compound  space group  system  functional  remark  result
Mg₅BeNiO₈  Immm  -  HSE12  -  transverse wave speed c_T in a polycrystalline solid 5.232 km/s; θ_D from the mean sound velocity 828.6 K
In₃Ga₃Al₂P₈  Pmm2  neutral aluminum on the indium site (AlIn) (site 2 of 2), 64-atom host supercell  PBEsol  -  calculated largest gap near E_F 1.334 eV; calculated HOMO-LUMO energy gap ΔE_HL 1.334 eV
La₂AsSe  I4₁/amd  neutral selenium monovacancy (VSe), 32-atom host supercell  r²SCAN  -  avg. 1NN radial relaxation around the defect (+ outward, − inward) 0.015 Å; largest displacement of a host atom 0.022 Å
beta-Nb₂C  -  -  HISS  -  density of states within about 0.4 eV of the Fermi energy 0.314 states/eV per atom
Ru₃Ag₂Cu₂  P1̄  -  PBEsol  -  length of lattice vector a 2.696 Å; b 4.626 Å; lattice constant c 8.178 Å; ρ_calc 11.04 g/cm³; mean distance to the closest neighbouring atom 2.604 Å; mean nearest-neighbour (NN) distance of ruthenium for a coordination number of 12 2.656 Å
Mn2PAs  Pmn21  -  PBEsol  -  density of states within about 0.4 eV of the Fermi energy 0.618 states/eV per atom; spin polarization around the Fermi energy -36.11 %; maximum site-projected spin moment 1.566 μB
HfZr₂MoC₄  R3m  -  BLYP  -  calculated bandgap energy 0.00 eV
AuAsTe(100) surface  P1̄  11.8-Å-thick slab  PBEsol  -  electron work function 4.76 eV
Ba₃ScSn₂O₉  P3̄m1  substitutional sulfur on the oxygen site (SO) (next to 2 Sn), sublattice concentration 1/18  PBEsol  -  substitution energy E_sub 2.89 eV
Ba₂Rh₃IrSn₄  P4̄m2  neutral rhodium monovacancy (VRh) (4-fold site), 30-atom host supercell  HSE06  -  density of states within about 0.4 eV of the Fermi energy 0.455 states/eV per atom
VNbO₄(001) surface  I4₁/a  10.1-Å-thick slab  r2SCAN+D3(BJ)-ATM  -  net magnetization 0.33 Bohr magnetons per atom
InBiSe2  R-3m  -  r²SCAN  -  cell volume per atom 28.7 Å³/atom
KBiTe2  R-3m  (10-10) surface, 6.5 Å film  PBEsol+D3(BJ)  doubtful: the k-mesh, or the interpolation on it, may be too coarse  electron work function 3.47 eV
AlIn  Pmma  -  r²SCAN  -  cell volume per atom 21.3 Å³/atom
LiNbO3-type zinc tin trioxide  No. 161  substitutional Re impurity at the Sn site, 1 of 8 replaced  r²SCAN  -  net spin magnetic moment per cell 3 μB
TiNb3Al6Pt6  Pmm2  -  PBEsol  -  B_0 183 GPa
YScO₄(010) surface  Cm  5.3-Å-thick slab  r²SCAN  -  ionization potential (IP) 4.19 eV
Cu₂SnCl₆  R3  sheet, 1L  r2SCAN+rVV10  -  calculated bandgap energy 1.27 eV
ScAsO3  R3m  -  rSCAN  -  calculated largest gap near E_F 4.558 eV; calculated HOMO-LUMO energy gap ΔE_HL 4.558 eV
La₈Rh₅Co  I4̄  substitutional ruthenium on the rhodium site (RuRh) (site 1 of 2), sublattice concentration 1/10  WC  -  density of states within about 0.4 eV of the Fermi energy 0.607 states/eV per atom
NaAcPb₂S₄(100) surface  I4/mmm  8.9-Å-thick slab  BEEF-vdW  doubtful: it includes the strain energy of another functional's geometry  E_surf 0.41 J/m²
Sr4SbBr5  C2/m  (010) surface, 9.2 Å film  PBEsol  -  conduction band minimum below the vacuum level 2.78 eV
Sr4SbTe2Cl  I4/mmm  (100) surface, 13.0 Å film  HSE06  -  ionization potential (IP) 4.09 eV
Co₂RhNiAgAl₅  Amm2  -  MACE-MPA-0 (machine-learned potential)  -  cell volume per atom 13.0 Å³/atom